{"formula": "SnSO4", "sg": "Pnma", "case": "sheet, 2 layers", "xc": "HSE06@PBE", "electron affinity [eV]": 3.8}
{"formula": "HfZrTiSe6", "sg": "R3", "case": "2D sheet, 1 ML", "xc": "rev-vdW-DF2", "electron affinity [eV]": 5.4}
{"formula": "(010)-oriented In4GaAs2Sb3 surface", "sg": "Cm", "case": "4.4 Å thick film", "xc": "r2SCAN meta-GGA", "electron affinity [eV]": 3.6}
{"formula": "molybdenum sulfide selenide", "sg": "C2/m", "case": "2D sheet, 1 ML", "xc": "HSE06@PBE", "electron affinity [eV]": 3.6}